DFT results

## a single Ir adatom on monolayer 1T-SnS2
r2SCAN+rVV10 results
distance to the nearest S atom (at its lowest site): 2.25 Å
height above the clean surface's outermost atom (at its lowest site): 0.09 Å
Bader charge (at its lowest site): 0.07 e
magnitude of its Hirshfeld spin moment (at its lowest site): 0.44 μB

## individual titanium adatom on the surface of monolayer 1T-ZrS2
r2SCAN+rVV10 results
remark: may depend on the cell and k-mesh
distance to the nearest S atom (at the easiest hop's saddle): 2.34 Å
height above the clean surface's outermost atom (at the easiest hop's saddle): 1.14 Å
Bader charge (at the easiest hop's saddle): 1.25 e
magnitude of its Hirshfeld spin moment (at the easiest hop's saddle): 1.96 μB